| crystal | symmetry | theory | relative energy E_rel (reference: P3121 structure) [meV atom⁻¹] |
|---|---|---|---|
| beryllium difluoride | Fm-3m | PBEsol | 834.2 |